Formula & System & Theory & Theoretical max. energy gap near E$_{F}$ [eV] & Theoretical energy gap between occupied and unoccupied states [eV] \\
\hline
Mg$_{2}$SnBr$_{6}$ & neutral magnesium vacancy (VMg) in a sheet, 27-atom cell & GGA-PBE & 2.128 & 0.711 \\